First-principles data

Compound & Case & Method & Remark & Result \\
\hline
rutile modification of TiO2 & (101) film strained 25% of the way to the lattice of MoO2, space group P1, the ideal rutile cell's axes & r²SCAN+rVV10 & not checked against measurements; its symmetry isn't settled; undoped rutile TiO2 comes out much too soft & site-averaged Ti polar displacement δa 0.000 Å; average b-axis polar displacement of titanium atoms 0.000 Å; average polar shift of Ti in the c direction 0.000 Å; P_ion (formal charges) 0.0 μC/cm2 \\
gaseous CCl3O⁺ & singlet, in loosely held pieces, cation of: trichloromethoxy radical & ωB97X-D3(BJ) & - & ZPE 0.312 eV; lowest normal-mode frequency (harmonic) 43 1/cm; highest harmonic vibrational frequency 2374 1/cm \\